Simulation summary

orthorhombic CePdIn4 intermetallic (Cmcm), (110) face, film thickness 4.4 Å by r2SCAN → work function 3.82 eV
tetragonal Mg4In4Sn intermetallic (I4/mmm), (001) face, film thickness 8.8 Å by r2SCAN → work function 3.94 eV
trigonal Hf2PdNi3Al2 intermetallic (P3m1), (11-20) face, film thickness 4.1 Å by r2SCAN+rVV10 → work function 4.46 eV
monoclinic CrFe2Pd8 intermetallic (C2/m), (100) face, film thickness 13.2 Å by rMS-RPBEl (remark: not the ground state) → work function 4.23 eV
tetragonal V5W4Cr intermetallic (P4/mmm), (101) face, film thickness 11.8 Å by r2SCAN → work function 3.95 eV
tetragonal RuRh2NiAl4 intermetallic (P4mm), (110) face, film thickness 4.2 Å by r2SCAN → work function 4.77 eV
Sc4AgCu (P4/mmm), (110) surface, 9.1 Å film by HISS → work function 3.26 eV
trigonal PtNi2Al3 intermetallic (P-3m1), (10-10) face, film thickness 3.6 Å by PBEsol → work function 4.33 eV
cubic tantalum gallium nitride (Ta3Ga2N) (P4132), (001) face, film thickness 5.2 Å by r2SCAN+rVV10 → work function 3.88 eV
Y5PtZn4 (P4/mmm), (101) surface, 13.8 Å film by AM05 → work function 2.53 eV
RuB2 (Pmmn), (110) surface, 7.3 Å film by r2SCAN → work function 5.35 eV
orthorhombic LaNi2Al5 intermetallic (Immm), (010) face, film thickness 14.0 Å by HSE06 → work function 4.03 eV
AgIn5 intermetallic, thin (110)-oriented layer, ≈9 Å thick, In → Ga substitution at the outermost In sites by HSE06 → work function 4.34 eV
Ag3Zn2F8 (C2/m), (010) surface, 9.6 Å film by HSE12s → work function 7.87 eV
tetragonal MgHf2Ir3 intermetallic (P4/mmm), (110) face, film thickness 8.9 Å by PBEsol → work function 4.45 eV
tetragonal TiNiAg intermetallic (I4mm), (110) face, film thickness 11.2 Å by PBEsol → work function 4.56 eV